Calculated properties

Calculations on GdIn11Ge6Te35Se (P1) with r2SCAN+rVV10 yield a V/N of 37.3 Å^3/atom.
Calculations on Be on Al's site in chalcopyrite CuAlS2 (I-42d) with the study of a defect in DD-RSH-CAM (with r2SCAN+rVV10's lattice and size correction) yield an EA − E_VBM of the defect (DD-RSH-CAM) of 1.38 eV and a deepest defect level from the nearest band edge (DD-RSH-CAM) of 1.38 eV.
Calculations on InAl3N4 (Pmn21) with HSEsol yield a V/N of 11.3 Å^3/atom.
Calculations on tetragonal Mo8Si15Sb (P4mm) with DFT (r2SCAN) yield a net spin moment of 0.00 Bohr magnetons per atom.